Computed values

HSE06 ΔSCF on r2SCAN+rVV10 geometries gives a surface Si atom (bonded to H and 3 Si; 0.3 Å below the adsorbate-free surface's top heavy atom) beside reacted HF (split into F (on Si) and H (on Si)) on bare Si(100), with buckled dimers (p(2×2)) (coverage 0.85 per nm²) (remark: other products may be lower) a core-level Si 2p3/2 binding energy (from the vacuum level of the adsorbate-free surface, calibrated to one measured line) of 104.36 eV and a core-level Si 2p3/2 binding-energy shift (relative to the substrate's own line) of 0.06 eV.

PBEsol ΔSCF on r2SCAN+rVV10 geometries predicts that a surface Si atom (bonded to H and 3 O; 1.3 Å below the adsorbate-free surface's top heavy atom) beside reacted SiHCl3 (split into Cl3Si (on O) and H (on Si)) on dehydrated a-SiO<sub>2</sub> (strained, exposed Si sites, 1.4 free OH nm⁻²) (at a coverage of 0.69/nm²) (remark: its lab check passed, but had no case like this; one small patch, and a learned potential made the glass; the surface is metastable, as it has a lower form; other products may be lower) has a core-level Si 2p3/2 binding energy (from the vacuum level of the adsorbate-free surface, calibrated to one measured line) of 108.13 eV and a core-level Si 2p3/2 binding-energy shift (relative to the substrate's own line) of -0.44 eV.